Substitutional Pb on the Bi site in a sheet of Bi$_2$Sb$_2$S$_3$Te$_3$ (1-in-4 replacement) was studied in SCAN+rVV10 (remark: doubtful), where its calculated widest gap near the Fermi level equals 0.516 eV.
Within DFT-PBEsol, substitutional Pb on the Na site in NaHF$_2$ (space group R-3m, no. 166) (1-in-8 replacement) is found to have a calculated widest gap near the Fermi level of 4.602 eV and a calculated gap between filled and empty levels of 0.478 eV.
Experiment gives MgWO4 (P2/c) a band gap of 4.06 eV (wolframite, direct, optical absorption). Within HISS, wolframite-type MgWO$_4$ is found to have a calculated widest gap near the Fermi level of 5.822 eV and a calculated gap between filled and empty levels of 5.822 eV.
Within hybrid DFT (HSE06), substitutional As on the S site (site 2 of 2) in ZnIn$_2$S$_2$Se$_2$ (space group P1, no. 1) (1-in-10 replacement) is found to have a calculated widest gap near the Fermi level of 1.381 eV, a calculated gap between filled and empty levels of 1.381 eV, a net spin moment of the cell of 1 μB and a largest spin moment on one atom of 0.432 μB.